First-principles data

crystal	symmetry	case	functional	remark	result
BN	F-43m	interstitial Al	HSE06	a lower state may be missing; the guest may have taken a host atom's site; this method missed its lab check on levels	E_ZPL (hole capture, initial charge 0) 3.56 eV; lattice relaxation energy for hole capture by the 0 charge state 1.15 eV; mean phonon energy of the q → q + 1 hole-capture transition with q = 0 109 meV; lower limit of the Huang-Rhys parameter for hole capture at q = 0 10.6; ΔE_b (classical, nonradiative hole capture, q = 0) 1.27 eV; PL peak position for radiative hole capture by the 0 charge state 2.41 eV
rutile GeO2	P42/mnm	S on O's site	DD-RSH-CAM	a charge may not be stable	zero-phonon energy for electron capture at a centre of charge +1 2.98 eV; structural relaxation energy after a defect of charge +1 captures an electron 0.93 eV; mean phonon energy ħω for electron capture at q = +1 77 meV; S (Huang–Rhys, lower bound) for e⁻ capture at q = +1 12.0; classical electron capture barrier ΔE_b (initial charge +1) 1.13 eV; emission peak energy for radiative electron capture in charge state +1 2.05 eV
CaF2	Fm-3m	Y on Ca's site	HSE06	this method missed its lab check on levels	E_ZPL (hole capture, initial charge 0) 8.85 eV; lattice relaxation energy for hole capture by the 0 charge state 1.65 eV; mean phonon energy of the q → q + 1 hole-capture transition with q = 0 47 meV; lower limit of the Huang-Rhys parameter for hole capture at q = 0 35.4; ΔE_b (classical, nonradiative hole capture, q = 0) 7.84 eV; PL peak position for radiative hole capture by the 0 charge state 7.20 eV
wurtzite AlN	P63mc	Ti on Al's site	HSE06	this method missed its lab check on levels	E_ZPL (hole capture, initial charge 0) 3.55 eV; lattice relaxation energy for hole capture by the 0 charge state 0.82 eV; mean phonon energy of the q → q + 1 hole-capture transition with q = 0 87 meV; lower limit of the Huang-Rhys parameter for hole capture at q = 0 9.4; ΔE_b (classical, nonradiative hole capture, q = 0) 2.25 eV; PL peak position for radiative hole capture by the 0 charge state 2.72 eV
3C-SiC	F-43m, #216	Re on the Si site	HSE06	-	zero-phonon energy for electron capture at a centre of charge +2 1.91 eV; structural relaxation energy after a defect of charge +2 captures an electron 0.35 eV; mean phonon energy ħω for electron capture at q = +2 99 meV; S (Huang–Rhys, lower bound) for e⁻ capture at q = +2 3.5; classical electron capture barrier ΔE_b (initial charge +2) 1.76 eV; emission peak energy for radiative electron capture in charge state +2 1.56 eV
zinc blende BP	-	Ru interstitial	HSE06	a lower state may be missing; this method missed its lab check on levels	zero-phonon energy for electron capture at a centre of charge +1 1.30 eV; structural relaxation energy after a defect of charge +1 captures an electron 0.27 eV; mean phonon energy ħω for electron capture at q = +1 39 meV; S (Huang–Rhys, lower bound) for e⁻ capture at q = +1 7.0; classical electron capture barrier ΔE_b (initial charge +1) 0.97 eV; emission peak energy for radiative electron capture in charge state +1 1.03 eV
zinc blende Ge0.5Si0.5	-	I on the Ge site	r²SCAN with HSE06 band edges	-	zero-phonon energy for electron capture at a centre of charge +2 0.76 eV; structural relaxation energy after a defect of charge +2 captures an electron 0.06 eV; spectral width of the emission at T = 300 K (e⁻ capture, initial q = +2) 0.13 eV
α-Si3N4	-	Ir on the Si site, Wyckoff position 6c, coordinated by 4 N at an average distance of 1.74 Å	DD-RSH-CAM	-	E_ZPL (hole capture, initial charge -1) 3.82 eV; lattice relaxation energy for hole capture by the -1 charge state 0.82 eV; mean phonon energy of the q → q + 1 hole-capture transition with q = -1 89 meV; lower limit of the Huang-Rhys parameter for hole capture at q = -1 9.2; ΔE_b (classical, nonradiative hole capture, q = -1) 2.72 eV; PL peak position for radiative hole capture by the -1 charge state 2.99 eV
rutile SnO2	P42/mnm	Ag on Sn's site	HSE06	-	zero-phonon energy for electron capture at a centre of charge 0 1.46 eV; structural relaxation energy after a defect of charge 0 captures an electron 0.91 eV; mean phonon energy ħω for electron capture at q = 0 75 meV; S (Huang–Rhys, lower bound) for e⁻ capture at q = 0 12.0; classical electron capture barrier ΔE_b (initial charge 0) 0.08 eV
wurtzite InN	-	Ru on the In site	r²SCAN with HSE06 band edges	an unsure finite-size correction; this method missed its lab check on levels	E_ZPL (hole capture, initial charge +2) 0.52 eV; lattice relaxation energy for hole capture by the +2 charge state 0.25 eV; mean phonon energy of the q → q + 1 hole-capture transition with q = +2 68 meV; lower limit of the Huang-Rhys parameter for hole capture at q = +2 3.6; ΔE_b (classical, nonradiative hole capture, q = +2) 0.08 eV
wurtzite GaN	P6_3mc, #186	Ir on the Ga site	HSE06	-	zero-phonon energy for electron capture at a centre of charge +2 1.85 eV; structural relaxation energy after a defect of charge +2 captures an electron 0.63 eV; mean phonon energy ħω for electron capture at q = +2 80 meV; S (Huang–Rhys, lower bound) for e⁻ capture at q = +2 7.9; classical electron capture barrier ΔE_b (initial charge +2) 0.59 eV; emission peak energy for radiative electron capture in charge state +2 1.22 eV
2H-WS2	P63/mmc	interstitial Zn	r²SCAN+rVV10 with HSE06 band edges	a lower state may be missing	E_ZPL (hole capture, initial charge 0) 0.87 eV; lattice relaxation energy for hole capture by the 0 charge state 0.03 eV; emission linewidth at 300 K for hole capture by the 0 charge state 0.09 eV
rhombohedral BaTiO3	R3m, #160	Al interstitial	DD-RSH-CAM	a lower state may be missing; this method missed its lab check on levels	E_ZPL (hole capture, initial charge +2) 3.67 eV; lattice relaxation energy for hole capture by the +2 charge state 1.34 eV; mean phonon energy of the q → q + 1 hole-capture transition with q = +2 80 meV; lower limit of the Huang-Rhys parameter for hole capture at q = +2 16.7; ΔE_b (classical, nonradiative hole capture, q = +2) 1.02 eV; PL peak position for radiative hole capture by the +2 charge state 2.33 eV
zinc blende ZnTe	-	Ta interstitial	r²SCAN+rVV10 with HSE06 band edges	a lower state may be missing	E_ZPL (hole capture, initial charge +1) 1.27 eV; lattice relaxation energy for hole capture by the +1 charge state 0.25 eV; mean phonon energy of the q → q + 1 hole-capture transition with q = +1 17 meV; lower limit of the Huang-Rhys parameter for hole capture at q = +1 14.7; ΔE_b (classical, nonradiative hole capture, q = +1) 1.06 eV; emission linewidth at 300 K for hole capture by the +1 charge state 0.27 eV
zinc blende CdS	-	Co interstitial	HSE06	a lower state may be missing; this method missed its lab check on levels	E_ZPL (hole capture, initial charge +1) 1.45 eV; lattice relaxation energy for hole capture by the +1 charge state 0.58 eV; mean phonon energy of the q → q + 1 hole-capture transition with q = +1 27 meV; lower limit of the Huang-Rhys parameter for hole capture at q = +1 21.1; ΔE_b (classical, nonradiative hole capture, q = +1) 0.34 eV; PL peak position for radiative hole capture by the +1 charge state 0.88 eV
In3AlAs4	P-43m	Sb on Al's site, an ordered alloy	r²SCAN+rVV10 with HSE06 band edges	-	E_ZPL (hole capture, initial charge +1) 0.59 eV; lattice relaxation energy for hole capture by the +1 charge state 0.17 eV; mean phonon energy of the q → q + 1 hole-capture transition with q = +1 22 meV; lower limit of the Huang-Rhys parameter for hole capture at q = +1 7.9; ΔE_b (classical, nonradiative hole capture, q = +1) 0.25 eV; emission linewidth at 300 K for hole capture by the +1 charge state 0.23 eV
zinc blende AlP	F-43m, #216	Sb on the Al site	HSE06	-	E_ZPL (hole capture, initial charge +1) 1.27 eV; lattice relaxation energy for hole capture by the +1 charge state 0.34 eV; mean phonon energy of the q → q + 1 hole-capture transition with q = +1 41 meV; lower limit of the Huang-Rhys parameter for hole capture at q = +1 8.3; ΔE_b (classical, nonradiative hole capture, q = +1) 0.63 eV; PL peak position for radiative hole capture by the +1 charge state 0.93 eV
Si2CN4	Aea2, #41	B on the C site	HSE06	not checked against measurements	zero-phonon energy for electron capture at a centre of charge 0 4.18 eV; structural relaxation energy after a defect of charge 0 captures an electron 0.71 eV; mean phonon energy ħω for electron capture at q = 0 105 meV; S (Huang–Rhys, lower bound) for e⁻ capture at q = 0 6.8; classical electron capture barrier ΔE_b (initial charge 0) 4.22 eV; emission peak energy for radiative electron capture in charge state 0 3.47 eV
rutile TiO2	P42/mnm	interstitial Au	r²SCAN with HSE06 band edges	a lower state may be missing	E_ZPL (hole capture, initial charge +1) 1.71 eV; lattice relaxation energy for hole capture by the +1 charge state 1.15 eV; mean phonon energy of the q → q + 1 hole-capture transition with q = +1 42 meV; ΔE_b (classical, nonradiative hole capture, q = +1) 0.07 eV
zinc blende AlAs	F-43m, #216	Si on the As site	HSE06	not checked against measurements	zero-phonon energy for electron capture at a centre of charge 0 1.40 eV; structural relaxation energy after a defect of charge 0 captures an electron 0.29 eV; mean phonon energy ħω for electron capture at q = 0 42 meV; S (Huang–Rhys, lower bound) for e⁻ capture at q = 0 6.9; classical electron capture barrier ΔE_b (initial charge 0) 1.06 eV; emission peak energy for radiative electron capture in charge state 0 1.11 eV
C-type Dy2O3	-	Cl on the O site	DD-RSH-CAM	a lower state may be missing; this method missed its lab check on levels	E_ZPL (hole capture, initial charge 0) 5.70 eV; lattice relaxation energy for hole capture by the 0 charge state 1.13 eV; mean phonon energy of the q → q + 1 hole-capture transition with q = 0 50 meV; lower limit of the Huang-Rhys parameter for hole capture at q = 0 22.8; ΔE_b (classical, nonradiative hole capture, q = 0) 4.59 eV; PL peak position for radiative hole capture by the 0 charge state 4.56 eV
As2Se3	C2/m, #12	F on the Se site, 4i site, CN = 3 (As), mean d = 2.64 Å	r²SCAN+rVV10 with HSE06 band edges	this method missed its lab check on levels	zero-phonon energy for electron capture at a centre of charge 0 0.81 eV; structural relaxation energy after a defect of charge 0 captures an electron 0.57 eV; mean phonon energy ħω for electron capture at q = 0 13 meV; S (Huang–Rhys, lower bound) for e⁻ capture at q = 0 44.9; classical electron capture barrier ΔE_b (initial charge 0) 0.03 eV
ordered Hf0.5Zr0.5O2	Cmmm, #65	La on the Hf site	DD-RSH-CAM	a lower state may be missing; this method missed its lab check on levels	zero-phonon energy for electron capture at a centre of charge 0 5.06 eV; structural relaxation energy after a defect of charge 0 captures an electron 1.63 eV; mean phonon energy ħω for electron capture at q = 0 48 meV; S (Huang–Rhys, lower bound) for e⁻ capture at q = 0 33.9; classical electron capture barrier ΔE_b (initial charge 0) 1.82 eV; emission peak energy for radiative electron capture in charge state 0 3.44 eV
Cu2O	Pn-3m	Ga on Cu's site	r²SCAN with HSE06 band edges	-	zero-phonon energy for electron capture at a centre of charge +1 1.14 eV; structural relaxation energy after a defect of charge +1 captures an electron 0.10 eV; mean phonon energy ħω for electron capture at q = +1 45 meV; classical electron capture barrier ΔE_b (initial charge +1) 2.61 eV; spectral width of the emission at T = 300 K (e⁻ capture, initial q = +1) 0.19 eV